Task: estimate the PBEsol on HSE06 geometries result for the point defect Au_Ge in diamond-cubic germanium in Fd-3m, #227 (at the measured lattice, charge -2, spin 1/2, about Cs symmetry, nucleus: Au with 4 Ge at 2.42 to 2.45 Å, part of the defect, 2.45 Å from the atom with the most spin) (remark: transition-metal guests' couplings missed their lab check; not a gapped ground state in this method; sensitive to the k-mesh; rough, as it's sensitive to the k-mesh; the orbital term is left out, and may be large).
Answer: ¹⁹⁷Au Fermi contact term a_iso -0.42 MHz and ¹⁹⁷Au anisotropic hyperfine coupling b (A∥ = a + 2b) 8.65 MHz

Task: estimate the ωB97M-V//r2SCAN+rVV10 result for the ligand transfer F* + GeCl4 → Cl* + GeFCl3, which hands Cl to a top Hf atom (originally bonded to 5 F and 1 O) on amorphous HfO2 film surface carrying 6.7 fluorine atoms per nm² (1.19 nm² cell) (remark: r2SCAN+rVV10 missed its lab check on barriers; one patch of a glass that a learned potential made; the barrier may be largely the molecule's release from another site; the surface is metastable, as it has a lower form).
Answer: intrinsic activation energy (relative to the adsorbed reactant) 0.94 eV, ΔETS (relative to the separated reactants) 0.16 eV, transition-state energy relative to the adsorbed products 0.46 eV and overall barrier including desorption (largest rise from any state to a later one) 1.10 eV

Q: What does rev-vdW-DF2 give for an ordered monolayer of the phosphonic acid C6H6F9O3P (R-PO(OH)2 → RPO3H* + ½ H2, R = 1H,1H,2H,2H-perfluorohexyl) on clean Cu(100) (remark: this kind of calculation missed its lab check)?
A: The packing density with the lowest energy per molecule among 2.25, 2.63 and 3.16 is 2.63 molecules/nm².

Q: What does DFT (PBEsol) give for the band of the rock of NH2 bonded to Si (mixed with the motion of the slab's own bonds; Si-N stretch of NH2 bonded to Si; the lower in wavenumber of 2 such; 4 modes per cell) at the reacting site before the step N-H* + HfCl4 → N-HfCl3* + HCl on amorphous Si3N4 with 4.3 NH2 and 4.3 NH per nm² (1.2 nm² cell) (remark: such values missed their lab check in r2SCAN+rVV10; one small patch, and a learned potential made the glass)?
A: The intensity-weighted centroid of the harmonic frequencies is 849 cm-1.

Task: estimate the transition-state theory on HSE06-D3(BJ)//r2SCAN+rVV10 result for the reaction O-H* + GeCl4 + H2O → O-GeCl3* + HCl + H2O (first ligand exchange) on α-cristobalite SiO2(101) slab with 4.9 single Si–OH groups per square nanometer of surface (1.63 nm² cell) (remark: r2SCAN+rVV10 missed its lab check on barriers; a higher saddle may lie on the way; a lower path may exist; the products lie above the transition state).
Answer: log10 k for the surface reaction of the adsorbed reactant (k in s⁻¹, 100 °C) 2.6, log10 k for the surface reaction of the adsorbed reactant (k in s⁻¹, 200 °C) 4.4, log10 k for the surface reaction of the adsorbed reactant (k in s⁻¹, 300 °C) 5.6 and log10 k for the surface reaction of the adsorbed reactant (k in s⁻¹, 400 °C) 6.4

Task: estimate the r2SCAN+rVV10 result for the reaction Si-O + HCl → Si-Cl + H-O of one molecule with one Si-O bond in Al2SiO5 (amorphous) (at the bond with the lowest transition state found) (remark: barely checked against measurements; a learned potential made the glass; probably about 0.2 eV too low, to judge by coupled cluster on molecules; the search is unsure in glasses with a metal; the molecule may have easier ways to react; the attacked bond doesn't fully break).
Answer: barrier to reaction from the molecule's energetically most favourable state beside the bond 0.60 eV

Q: What does r2SCAN ΔSCF on r2SCAN+rVV10 geometries give for a C atom (in C2H3O2; bonded to 2 O and C) of the adsorbed product of the step OH* + AcOH → OAc* + H2O on hydroxylated hexagonal La2O3(0001), with 10.0 OH per nm² (coverage 0.83 per nm²) (remark: not checked against measurements; one of several forms of this termination; the surface is metastable, as it has a lower form; the product may have lower forms)?
A: The initial-state C 1s CLS vs. C with 2 O and one C as nearest neighbors in AcOH vapor is -0.79 eV.

Task: estimate the r2SCAN+rVV10//rev-vdW-DF2 result for TaCl5(ads) → TaCl4(ads) + Cl(ads) on Al3Ta(110) (Al termination, I precoverage 4.3 nm⁻²) (1.4 nm² cell) (remark: the same calculation in rev-vdW-DF2 missed its lab check on clean surfaces' barriers; the layer rearranges into a higher form than its reference, and a lower one may exist; an adsorbed state may be short-lived).
Answer: transition-state energy relative to the separately adsorbed products 0.92 eV

Task: estimate the rev-vdW-DF2//r2SCAN+rVV10 result for aniline adsorbed on GaN(10-10), with one NH2 on each top Ga and one H on each top N (coverage 1.01 per nm², intact) (remark: not checked against measurements).
Answer: electronic adsorption energy ΔE_ads, exothermic negative -0.62 eV

Task: estimate the RPBE result for H in fcc Ag at the Σ = 11 symmetric tilt boundary, GB plane (113), rotation axis [1-10] (one solute atom per 0.70 nm²) (remark: only its sign in r2SCAN was checked against measurements).
Answer: change in ideal work of separation per segregant atom, Rice-Wang thermodynamic model, segregant at its most favourable site on either fracture surface (negative if embrittling) -0.44 eV

Task: estimate the rev-vdW-DF2 result for an ordered monolayer of the alkene C12H7F17 (C-H* + R-CH=CH2 → C-CH2CH2R*, R = 1H,1H,2H,2H-perfluorodecyl) on diamond(111), with one H on each top C atom (2.61 molecules per nm², 1 per cell) (remark: not checked against measurements).
Answer: energy of reaction per attached molecule starting from the unfunctionalised substrate and the gas (negative if downhill) -0.90 eV and monolayer formation energy per unit area from the uncoated surface and the gas (negative if favourable) -2.3 eV/nm²

Task: estimate the harmonic transition-state theory on r2SCAN+rVV10//rev-vdW-DF2 result for SiH2Cl2(ads) → SiHCl2(ads) + H(ads) on Si-terminated RhSi(011), MnP structure with axes b < a < c, at an F precoverage of 10.1 nm⁻² (1.58 nm² cell) (remark: the same calculation in rev-vdW-DF2 missed its lab check on clean surfaces' barriers; the surface itself rearranges; the layer rearranges into a lower form than its reference; the layer has a lower arrangement that the search missed; counts from the reactant's rearranged layer; may include a further rebuilding of the surface).
Answer: lg(k_fwd/s⁻¹) at 200 °C 11.6, lg(k_fwd/s⁻¹) at 300 °C 11.6 and lg(k_fwd/s⁻¹) at 400 °C 11.6

Task: estimate the r2SCAN meta-GGA result for Fe on Ga's site at the perfect screw dislocation in GaAs in F-43m (Burgers vector 1/2⟨110⟩, line along ⟨110⟩, core structure: glide set, reconstructed with a double period, one defect per 16.0 Å of line) (remark: this method missed its lab check in Si).
Answer: segregation energy to the dislocation with EF at VBM + 0.14 eV, sign chosen so that positive means attraction 0.26 eV and segregation energy to the dislocation with EF at VBM + 0.79 eV, sign chosen so that positive means attraction 0.49 eV

Task: estimate the r2SCAN on r2SCAN+rVV10 geometries result for intact adsorbed SiMe3Cl on bare 4H-SiC(11-20) (coverage 0.93 per nm²) (remark: at best metastable, as a reacted form is lower).
Answer: vacuum-level shift upon adsorption (vs. the adsorbate-free surface) -1.41 eV

Q: What does r2SCAN on HSE06 geometries give for the point defect Co_Al in α-aluminum(III) oxide in R-3c, #167 (charge -1, spin 3/2, about C3 symmetry, nucleus: Al with 6 O at 1.86 to 1.98 Å, 3.44 Å from the atom with the most spin, mean of 3 alike)?
A: The ²⁷Al quadrupolar coupling constant is -4.25 MHz and the Voronoi spin population of the atom is 0.002 electrons.

Task: estimate the RPBE//rev-vdW-DF2 result for Ru(PF3)5(a) → Ru(PF3)4(a) + PF3(a) on oxygen-precovered ruthenium (0001) at 5.0 O nm⁻² (1.59 nm² cell) (remark: the barrier may be too high, as the path starts above the reactants' lowest state; the clean surface's value is doubtful; further bonds break past the saddle).
Answer: transition-state destabilisation relative to the clean surface, both energies referenced to the gas (positive = less stable) 1.61 eV

Q: What does r2SCAN with a full core hole give for an O atom (of a hydroxyl; neighbours Ga at 1.89 Å (which has 4 O), Ga at 1.92 Å (4 O); H at 0.972 Å; 0.97 Å from the defect) at interstitial H (charge +1; as a hydroxyl; nearest metals Ga at 2.4 Å, Ga at 2.5 Å, Ga at 2.9 Å, Ga at 3.1 Å and Zn at 3.3 Å) in amorphous Ga-Zn mixed oxide with a molar Ga-to-Zn ratio of 5:1 (1 eV broadening, energy scale calibrated to ZnO's measured peak) (remark: not checked against measurements; a learned potential made the glass)?
A: The O K-edge XAS peak cross-section (1st of 3 peaks) is 1.32 Mb, the O K-edge absorption cross section at the 2nd of 3 peaks is 1.75 Mb and the σ_abs at the 3rd of 3 O K-edge peaks is 0.53 Mb.

Task: estimate the rev-vdW-DF2 result for adsorbed SiH3 on Si-terminated Mo3Si(110) carrying 17.7 pre-adsorbed O per nm² (1.35 nm² cell) (remark: the surface itself rearranges; the layer rearranges into a lower form than its reference; the layer has a lower arrangement that the search missed; may include a further rebuilding of the surface).
Answer: shortest Si-Si bond length at the adsorbate/surface interface 2.33 Å and d_Si–H of the adsorbed species 1.49 Å

Task: estimate the rev-vdW-DF2 result for CH3 on Al/Rh-terminated RhAl(110) with 3.0 preadsorbed PF3 per nm² (1.01 nm² cell).
Answer: d(C_ads–Rh_surf), shortest 2.27 Å, d(C_ads–Al_surf), shortest 2.33 Å and longest carbon-hydrogen bond length in the adsorbate 1.11 Å

Task: estimate the r2SCAN meta-GGA result for the Sn_In-C_O complex in bixbyite diindium trioxide (in its lowest form at each charge) (remark: the pair may not be bound; not checked against measurements).
Answer: relaxation volume for q = +2, EF at the VBM 5.4 Å3 and relaxation volume for q = +2, EF at the CBM 16.2 Å3

Task: estimate the ωB97M-V//ωB97X-D3(BJ) result for the reaction of NiCl2 with HI to form NiClI and HCl in the gas phase (remark: this method missed its lab check on activation energies; the saddle lies below the separated products).
Answer: enthalpy barrier at 298 K with respect to the free reactants on the triplet potential energy surface -18.8 kJ mol⁻¹

Task: estimate the DFT (PBEsol) result for substitutional P_Sc at the coincidence boundary between Al3Sc (111) and Si-terminated 3C-SiC (111) (one solute atom per 1.16 nm², matched at 4:13 surface cells, rotated by 13.9°, SiC strained by 4.1% and 4.1%) (remark: the same calculation in r2SCAN missed its lab check; an idealized interface, with no sites tried inside the SiC; the conductor would break within itself first; includes a transfer of charge that parted faces wouldn't have).
Answer: Rice-Wang change in work of separation per solute atom, solute on the SiC fracture surface (negative if embrittling) -0.23 eV

Q: What does r2SCAN+rVV10 give for the reaction Si-O + H2 → Si-H + H-O of one molecule with one Si-O bond in La2Si2O7 (amorphous) (at one 1.61 Å bond picked as typical, with the attacked Si bonded to 4 O, and the leaving O to 1 Si and 2 La at angles of 100° and 143° to the bond, with the molecule beside it, before it reacts) (remark: a learned potential made the glass)?
A: The QTAIM charge of the attacked Si center is 3.22 e, the partial charge (Bader) on the leaving O is -1.53 e, the Bader charge of the molecule's attacking hydrogen is -0.07 e and the QTAIM charge of the transferred H atom is 0.05 e.

Q: What does r2SCAN+rVV10 give for a single Na adatom on bare anatase TiO2(101) (remark: this method missed its lab check on metal adatoms)?
A: The ΔE_ads from the free atom (negative = exothermic) is -2.700 eV.